Computed values

CuCdAlTe3 in P2221, no spin; r2SCAN+rVV10; E_f -0.42 eV atom⁻¹